DFT results

Al9BaNi2 (P6/mmm, no. 191)
functional: r²SCAN
percent change of axes for 1 percent of volume (a): 0.33
percent change of axes for 1 percent of volume (c): 0.34

C3Cr2V2 (C2/m, no. 12)
functional: r²SCAN
percent change of axes for 1 percent of volume (a): 0.35
percent change of axes for 1 percent of volume (b): 0.32
percent change of axes for 1 percent of volume (c): 0.36

ScFe6Ge4 (R-3m)
functional: r²SCAN
percent change of axes for 1 percent of volume (a): 0.34
percent change of axes for 1 percent of volume (c): 0.32

ZrCuSiAs-type AsLaMnO
functional: r²SCAN
percent change of axes for 1 percent of volume (a): 0.25
percent change of axes for 1 percent of volume (c): 0.50

Ca4Nb2O9 (P2_1/c, no. 14)
functional: r²SCAN
percent change of axes for 1 percent of volume (a): 0.34
percent change of axes for 1 percent of volume (b): 0.31
percent change of axes for 1 percent of volume (c): 0.36

FeNiO5P (Pnma, no. 62)
functional: r²SCAN+U
percent change of axes for 1 percent of volume (a): 0.33
percent change of axes for 1 percent of volume (b): 0.20
percent change of axes for 1 percent of volume (c): 0.46

MoNiP8 (P-31c, no. 163)
functional: r²SCAN
percent change of axes for 1 percent of volume (a): 0.34
percent change of axes for 1 percent of volume (c): 0.32

Sr3In2P4 (Pnnm)
functional: r²SCAN+rVV10
percent change of axes for 1 percent of volume (a): 0.66
percent change of axes for 1 percent of volume (b): 0.18
percent change of axes for 1 percent of volume (c): 0.16